Calculated properties

We ran TASK on Pt2Zn4AlSi [P-6m2] and found that its DOS near EF (about ±0.2 eV) is 0.127 states/eV per atom. When Ti2ZnN [R-3m] is calculated with SCAN, the DOS near EF (about ±0.2 eV) is 0.601 states/eV per atom and the mean carrier speed at the Fermi energy is 3.104 10⁵ m/s.